ligand redistribution MoH$_2$Cl$_3$(g) + SiH$_4$(g) → MoH$_3$Cl$_2$(g) + SiH$_3$Cl(g) / CCSD(T)//ωB97X-D3(BJ) (remark: not checked against measurements) / reaction enthalpy at 298 K: 15.8 kJ/mol
amorphous In-Ga-O with In:Ga = 1:2, O atom (neighbours Ga at 1.84 Å (which has 4 O), Ga at 1.90 Å (4 O), In at 2.11 Å (5 O); 2.45 Å from the defect) at an O vacancy (charge +2; the missing O was bonded to 2 In and 2 Ga; nearest metals Ga at 2.3 Å, In at 2.4 Å, Ga at 2.4 Å, In at 2.4 Å and Ga at 3.3 Å) / LAK on r2SCAN geometries (remark: such values missed their lab check; a learned potential made the glass) / quadrupole coupling C_Q of ¹⁷O: 5.04 MHz / field-gradient asymmetry η: 0.79
reaction MoH2Cp2* → MoH2(Cp)* + (Cp)* on Mo(110) precovered with 1.1 (Cp) per nm², cell cross-section 1.75 nm^2 / RPBE//rev-vdW-DF2 / energy of the transition state relative to the gas-phase reactant: -1.71 eV
Si$_3$H$_8$* → SiH$_3$SiH$_2$* + SiH$_3$* on the (111) face of NiSi, Ni/Si-terminated, with 8.6 CO nm⁻² preadsorbed, cell cross-section 1.16 nm^2 / harmonic transition-state theory on RPBE//rev-vdW-DF2 (remark: the surface itself rearranges; the barrier may be too high, as the path starts above the reactants' lowest state; the layer rearranges into a higher form than its reference, and a lower one may exist; the reactant is unbound in this method, so this means little) / log10 of the forward rate constant in s⁻¹ (200 °C): -34.0 / log10 of the forward rate constant in s⁻¹ (300 °C): -26.1 / log10 of the forward rate constant in s⁻¹ (400 °C): -20.6
hexagonal TaN (P-6m2), iridium in an interstitial position (Ir$_{i}$) / optB86b-vdW on r2SCAN geometries (remark: not checked against measurements; it pushes an atom of N off its site) / solution energy (against bulk Ir): 12.18 eV
hexagonal La$_2$O$_3$, zirconium–nitrogen defect pair (Zr$_{La}$–N$_{O}$), charge +1, spin 1/2, on the O site with 6 La at a mean 2.73 Å, about C1 symmetry, nucleus: La with 7 O at 2.35 to 2.79 Å, 4.85 Å from the atom with the most spin / DD-PBE0 on HSE06 geometries (remark: this charge is never the stable one) / net spin on the atom (in its Voronoi cell): 0.002 electrons
amorphous In-Ga-Zn oxide (In:Ga:Zn = 5:1:3), O atom (bonded to 2 In and 2 Zn; 3.22 Å from the defect) at an O vacancy with one H 3.8 Å away (charge -1; as H on metal; the missing O was bonded to 1 Ga and 2 Zn; the metals nearest to the vacant site are In at 1.6 Å, In at 1.8 Å, Zn at 1.9 Å, Zn at 3.5 Å and In at 3.6 Å) / r²SCAN (remark: not checked against measurements; a learned potential made the glass; it may ionize in a larger cell; metals trap two of the electrons, and in HSE06 such forms are almost never as stable as charge +1; without the cell's charged background, about 0.2 eV higher per unit of positive charge; with the core hole its sign may differ) / initial-state O 1s binding-energy shift (relative to its element's mean in the defect-free film): 0.25 eV / initial-state O 1s binding-energy shift (relative to the same atom without the defect): 0.00 eV
HfO$_2$(-111) (monoclinic, fluorinated, 18.3 F/nm²), one impact of a neutral 50 eV Xe atom, impinging along the normal, aimed 0.1 Å from the highest Hf, with the line 0.54 Å from an F atom 1.8 Å over the top and 0.10 Å from an Hf atom in the top level, surface at 0 K, depths below the host's highest atom (above it negative) / r2SCAN molecular dynamics (remark: one trajectory, not a mean) / gain in potential energy (at 55.2 fs): 19.37 eV / gain in potential energy (at 63.6 fs): 19.98 eV / gain in potential energy (at 147.6 fs): 27.91 eV / gain in potential energy (at 189.5 fs): 24.61 eV / gain in potential energy (at 229.2 fs): 24.83 eV / gain in potential energy (at 305.4 fs): 16.69 eV
a-InGaZnO (In:Ga:Zn = 2:1:1), O atom (bonded to 1 In, 1 Ga and 1 Zn; 3.40 Å from the defect) at an O vacancy with one H 3.7 Å away (charge -1; as H on metal; the missing O was bonded to 1 In, 1 Ga and 1 Zn; the metals nearest to the vacant site are In at 2.2 Å, In at 2.6 Å, Ga at 3.3 Å, Zn at 3.6 Å and Ga at 3.8 Å) / HSE06 on r2SCAN geometries (remark: such values missed their lab check; a learned potential made the glass; it may ionize in a larger cell; metals trap two of the electrons, and in HSE06 such forms are almost never as stable as charge +1; includes a lasting rearrangement of the glass) / quadrupole coupling C_Q of ¹⁷O: 4.08 MHz
pristine NiO(100) surface, etch step CF3I(g) → CF3 (near the surface, with no covalent bond to it) + I (on 2 Ni) (CF3I breaking its C-I bond), 1.38 nm^2 surface supercell / rev-vdW-DF2//r2SCAN+rVV10 (remark: not checked against measurements; a structure isn't fully relaxed; its electronic state is in doubt; no Hubbard U) / activation barrier (from the adsorbed state): 0.76 eV / transition-state energy (relative to the separated reactants): 0.24 eV / overall barrier (largest rise from any state to a later one): 0.77 eV
alpha-Ge, antimony–vacancy pair (E center) (V$_{Ge}$–Sb$_{Ge}$), at the measured lattice, charge 0, spin 1/2, about Cs symmetry, nucleus: Ge with 3 Ge at 2.47 Å, with the most spin / HSE06 (remark: the isotropic part lacks core polarization) / principal ⁷³Ge hyperfine value (smallest in size): -150 MHz / principal ⁷³Ge hyperfine value (middle in size): -150 MHz / principal ⁷³Ge hyperfine value (largest in size): -210 MHz
ZrHfO$_4$ (Pc), silicon incorporated on the hafnium sublattice (Si$_{Hf}$), net spin moment: 0 μB for charge 0, 1 μB for charge -1, metastable defect configuration for charge -1 / HISS (remark: it has rearranged away from the named sites; from an extrapolated curve; such values missed their lab check) / relaxation energy (charge -1, from the geometry of charge 0): 0.97 eV / Huang Rhys factor (charge -1, from the geometry of charge 0): 18
B-substituted Si dangling bond back-bonded to two C and one N near the interface between nitrided SiO$_2$ and 4H-SiC(11-20), 4H-SiC side, 0.7 Å from interface no. 2 / HSE06 (remark: one site in one model) / net spin moment (charge state -2): 0.00 μB / length of the B atom's shortest bond, to N (charge state -2): 1.604 Å / intrinsic atomic orbital (IAO) charge of the B atom (charge state -2): -0.15 e
(100) ScF$_3$ at the fivefold site, reaction Sc(CF3COO)* + F* + CF3COOH(g) → Sc(CF3COO)2* + HF(g) at a top Sc atom (originally bonded to 5 F), 1.62 nm^2 surface supercell / RPBE//r2SCAN+rVV10 (remark: not checked against measurements; a state may be metastable; includes a rearrangement of the surface) / reaction energy of the ligand's uptake: 0.82 eV
wurtzite GaN with Cr on 8.33% of the cation sites, stress-free, one quasi-random Ga44Cr4N48 cell, single domain / HSE06 (remark: the same calculation in r2SCAN+rVV10 missed its lab check) / piezoelectric constant d33: 3.4 pm/V / piezoelectric constant d31: -1.7 pm/V / piezoelectric constant d15: -2.6 pm/V / piezoelectric constant d33,f of a clamped film (along c): 2.29 pm/V
monoclinic ZrO2 (P21/c), Si on Zr's site next to Y on Zr's site, charge 0, spin 1/2, about C1 symmetry, nucleus: Si with 4 O at 1.63 to 1.69 Å, part of the defect, 3.23 Å from the atom with the most spin / r2SCAN on HSE06 geometries (remark: a lower, rearranged state exists; the isotropic part lacks core polarization) / isotropic ²⁹Si hyperfine coupling a: 0.80 MHz / axial ²⁹Si hyperfine coupling b (A∥ = a + 2b): -0.25 MHz
wurtzite AlN (P6$_3$mc), hydrogen–titanium defect pair (H$_{i}$–Ti$_{Al}$), charge -1, spin 1/2, about Cs symmetry, nucleus: Al with 4 N at 1.85 to 1.91 Å, 3.22 Å from the atom with the most spin / HSE06 / quadrupole coupling eQVzz/h of ²⁷Al: -4.24 MHz / field-gradient asymmetry η: 0.75 / net spin on the atom (in its Voronoi cell): 0.005 electrons / net s spin on the atom (in its PAW sphere): 0.001 electrons / net p spin on the atom (in its PAW sphere): 0.002 electrons / net d spin on the atom (in its PAW sphere): 0.001 electrons
solid Mn(hfac)2(C3H6O)2 (C3H6O has SMILES CC(C)=O), molecular crystal, space group Cc, an ordered model of a disordered crystal / r2SCAN+rVV10//rev-vdW-DF2 (remark: the same calculation in rev-vdW-DF2 missed its lab check on differences between like compounds) / static sublimation energy (no vibrations): 179.0 kJ/mol / sublimation enthalpy at 298 K: 173.1 kJ/mol
3C-SiC (F-43m), nitrogen–carbon defect pair (N$_{C}$–C$_{Si}$), 3C polytype, charge 0, spin 1/2, about C3v symmetry, nucleus: C with 4 Si at 1.87 to 1.89 Å, 3.55 Å from the atom with the most spin, mean of 3 alike / r2SCAN on HSE06 geometries (remark: in a test radical the isotropic part was over 25% off the all-electron value) / isotropic ¹³C hyperfine coupling a: 9.59 MHz / axial ¹³C hyperfine coupling b (A∥ = a + 2b): 0.20 MHz
alpha-quartz SiO2 (P3221), Mg on Si's site next to interstitial Cu, charge +2, spin 3/2, about C1 symmetry, nucleus: Cu with 3 O at 1.85 to 1.94 Å, part of the defect, 3.95 Å from the atom with the most spin / r2SCAN on HSE06 geometries / net spin on the atom (in its Voronoi cell): 0.693 electrons
cubic ZnS, nitrogen incorporated on the sulfur sublattice (N$_{S}$), spin-polarized, total moment 0 μB at charge state +1 and 1 μB at charge state 0 / HISS (remark: it has rearranged away from the named sites; this method missed its lab check) / transition level above valence band (+1/0): 0.24 eV / transition level below conduction band (+1/0): 3.68 eV
Sr-Si co-doped wurtzite GaN with 25% Sr and 25% Si on the cation sites, stress-free, Ga$_{24}$Sr$_{12}$Si$_{12}$N$_{48}$ SQS supercell, one configuration, monodomain / PBEsol (remark: not checked against measurements) / piezoelectric constant e31: -0.31 C/m² / piezoelectric constant e15: -0.23 C/m² / piezoelectric constant e31,f of a clamped film: -0.50 C/m²
anatase TiO$_2$:Zn,Ta (1 Zn and 2 Ta at Ti sites, 16-formula-unit cell), lowest-energy configuration found, relaxed to zero stress, space group P-4m2 / HSE06 on r2SCAN+rVV10 geometries (remark: not checked against measurements) / calculated band gap: 3.69 eV
interstitial O near the interface of monoclinic HfO2(001) on amorphous SiO2, 5.1 Å into the monoclinic HfO2 from interface 2, bonded to 3 Hf + 1 O at charge +2, bonded to 3 Hf at charge -2 / r²SCAN (remark: one site in one model; the defect moves or rebonds away from this site; not converged with the cell's size; the same calculation in HSE06 missed its lab check) / transition level above valence band of monoclinic HfO2 (+2/0): 0.23 eV